{"formula": "Sr32Mg16AlP31", "sg": "Cm", "xc": "LAK", "remark": "the magnetic order is undecided", "net magnetization [μB per atom]": 0.0}
{"formula": "MgNiTi2O6", "sg": "R3", "xc": "r2SCAN+U", "B0 [GPa]": 190}
{"formula": "LiHf3NiPd2AlSn2", "sg": "Imm2", "xc": "DFT-r2SCAN", "shear modulus μ [GPa]": 72, "elastic modulus [GPa]": 184}
{"formula": "pyrochlore Pb2Gd2O7", "case": "Cu interstitial", "xc": "DFT-r2SCAN", "binding energy Eb of one inserted Cu atom [eV]": -1.95, "ΔV_rel(Cu_i) [Å³]": 23.1, "change in total magnetic moment of the cell on adding one Cu atom [μB]": 1}
{"formula": "Ni5RuPt4", "sg": "Cmmm", "case": "H interstitial", "xc": "DFT-r2SCAN", "binding energy Eb of one inserted H atom [eV]": -0.19, "ΔV_rel(H_i) [Å³]": 1.3, "change in total magnetic moment of the cell on adding one H atom [μB]": -1.22, "decrease in total magnetic moment on adding one H atom [μB]": 1.22}
{"formula": "SrSi4O9", "sg": "P-6c2", "xc": "DFT-HSE06", "calculated E_gap [eV]": 6.3}
{"formula": "LuY2Ni", "sg": "Pnma", "xc": "DFT-r2SCAN", "enthalpy of formation [eV per atom]": -0.2}
{"formula": "EuThSe2", "sg": "R-3m", "xc": "DFT-r2SCAN", "average surface energy γ_avg of the Wulff particle [J m-2]": 0.51, "percentage of total facet area from the dominant form in the equilibrium morphology [%]": 100, "flatness of the Wulff construction": 1, "degree of elongation of the equilibrium particle shape": 1.05, "sphericity Ψ of the equilibrium particle shape": 0.81, "formation energy of a 5 nm nanoparticle [eV per atom]": -1.849}